DFT results

Calculations on the reaction ZrF$_4$(g) + Si$_2$Cl$_6$(g) → Zr(SiCl$_3$)F$_3$(g) + SiCl$_3$F(g) with ωB97X-D3(BJ) yield a Zr-F distance (reacting bond in the first reactant) of 1.90 Å, a Zr-F Mayer bond order (reacting bond in the first reactant) of 0.92, a Hirshfeld charge on the Zr in the first reactant of 1.06 e, a Si-Si distance (reacting bond in the second reactant) of 2.31 Å, a Si-Si Mayer bond order (reacting bond in the second reactant) of 0.90 and a Hirshfeld charge on the Si at the reaction site in the second reactant of 0.24 e.